crystal & symmetry & theory & density of states within about 0.4 eV of the Fermi energy [states/eV per atom] \\
\hline
trigonal Si4Ge3Sn & P3m1 & PBE & 0.082 \\